DFT results

HSE06 predicts that ordered GaTe$_{0.25}$Se$_{0.25}$S$_{0.5}$ (P3m1) has a calculated minimum direct energy gap of 0.867 eV. HSE06@PBE predicts that CaPdF$_6$ (R$\bar{3}$) (biaxial ε$_∥$ = -3%, (0001) plane) has a calculated minimum direct energy gap of 4.514 eV. r²SCAN+rVV10 predicts that AlB$_3$P$_4$ (Imm2) has a calculated minimum direct energy gap of 0.846 eV. r²SCAN gives LaYAl$_2$O$_6$ (I$\bar{4}$2m) ((001)-plane biaxial strain: -3%, cell clamped out of plane) a calculated minimum direct energy gap of 4.075 eV. HSE06@PBE gives ordered GeS$_{0.25}$Se$_{0.75}$ (Pm) (biaxial ε$_∥$ = -2%, (001) plane) a calculated minimum direct energy gap of 1.187 eV. HSE06@PBE predicts that Be2ZnF6 (C222) has a calculated minimum direct energy gap of 8.437 eV. HSE06 predicts that K2SnCl6 (Fm-3m) (-1.2% uniaxial strain along [110]) has a calculated minimum direct energy gap of 3.580 eV. HSE06@PBE predicts that HfSiC$_2$ (P6$_3$mc) (biaxial ε$_∥$ = -2.25%, (0001) plane) has a calculated minimum direct energy gap of 1.361 eV. LDA gives ordered Ge$_{0.25}$Si$_{0.75}$ (P3m1) a calculated minimum direct energy gap of 0.617 eV. HSE06 predicts that Li$_5$NCl$_2$ (R$\bar{3}$m) (uniaxially strained by -1.5% along [1$\bar{1}$00]) has a calculated minimum direct energy gap of 3.228 eV. r²SCAN gives AlAs (biaxial ε$_∥$ = -0.8%, (110) plane) a calculated minimum direct energy gap of 2.681 eV. When unstrained AlAs (zincblende, F-43m) is measured, the smallest direct gap is 3.1 eV (low temperature). PBE0@PBE predicts that LuAlO$_3$ (Imma) has a calculated minimum direct energy gap of 7.109 eV. HSE06 gives Y$_3$Sc$_2$BN$_6$ (P2/m) a calculated minimum direct energy gap of 1.330 eV. PBEsol predicts that PbHfO$_2$S (P4/mmm) has a calculated minimum direct energy gap of 1.465 eV. HSE06 gives Ge9Si (I-4m2) (+2.4% shear strain between [001] and [100]) (remark: doubtful: the step to a band edge, which was taken from another method's bands, may not hold here) a calculated minimum direct energy gap of 0.848 eV. r²SCAN gives In$_3$Cu$_5$O$_4$ (C2) ((001)-plane biaxial strain: +2%, cell clamped out of plane) a calculated minimum direct energy gap of 0.216 eV.